Computed values

formula	system	method	remark	quadrupole coupling C_Q of ¹¹⁵In [MHz]
amorphous InGaZnO4 of low density (5.24 g/cm³)	In atom (bonded to 5 O at 2.11 to 2.25 Å), defect-free, quenched sample 2	r2SCAN with semicore states	such values missed their lab check, which had only other elements; a learned potential made the glass; the sign means little, as η is near 1	259